First-principles data

Within the study of doping limits (r2SCAN, against HSE06's band edges), TlGa2AlAs4 in #82 is found to have a p-type Fermi-level pinning energy above the valence-band maximum of -0.13 eV and an n-type Fermi-level limit below EC of -0.47 eV.
CoNi2(0001) surface in #194 was studied in r²SCAN, where its surface energy σ equals 2.0 J/m^2.
Mg9Te2Se5S2 in Pmn21 was studied in r2SCAN+rVV10, where its ΔEf equals -1.4 eV atom⁻¹.
thallium(III) arsenate(011) surface in #63 was studied in r2SCAN+rVV10, where its surface energy σ equals 0.8 J/m^2.
RbNbO3 in R3m (ion: O, by: vacancy, directions: 3) was studied in PBEsol (on a learned potential's structures, which DFT didn't relax again where its forces were small, with any size correction from that potential's own relaxations) (remark: here with no correction for the supercell's size), where its Em (O vacancy, 3D) equals 0.58 eV.
Experimentally, NaTaO3 (Pnma) has a band gap of 4.1 eV (orthorhombic, direct) and a band gap of 4.0 eV (perovskite, powder, solid-state synthesis at 850 °C). orthorhombic perovskite sodium tantalate in #62 was studied in HSE06, where its computed Eg^dir equals 4.21 eV and its bandgap calculated with spin–orbit coupling (SOC) equals 4.11 eV.
Within r²SCAN, Ni3Ga2GeSi3(311) surface in #64 (no spin) (remark: perhaps lowered by a distortion) is found to have a surface energy σ of 1.1 J/m^2.
Ba2Gd7Sb5Te4 in I4/mmm was studied in r²SCAN, where its computed E_gap equals 0.0 eV.
KCu2H3P2O8F2(100) surface in #12 was studied in r²SCAN, where its surface energy σ equals 0.5 J/m^2.
Within r²SCAN, Li6Mg6In6Te17Se in #1 is found to have a net magnetization of 0.0 μ_B/atom.
Within r²SCAN, KSr2Nb3Ru8Sn5 in P4/mmm is found to have a mean atomic volume of 22 Å^3/atom.
Sc3SbSe2 in C2/c was studied in r²SCAN, where its mean atomic volume equals 22 Å^3/atom.